compound	space group	method	result
tetragonal BaLiRb2Cl5	I4/mcm, #140	GGA-PBE	V/N 29 Å³ per atom
monoclinic SnHgNa2S4	Pc, #7	r²SCAN	density ρ 3.75 g cm⁻³; decomposition energy (negative if stable) 34 meV/atom; E_coh 3.01 eV/atom